| crystal | space group | system | functional | remark | highest phonon wavenumber at q = 0 (without LO–TO splitting) [1/cm] |
|---|---|---|---|---|---|
| Al3AsSb2 | No. 44 | at 1.5 GPa | PBEsol | without LO-TO splitting | 354 |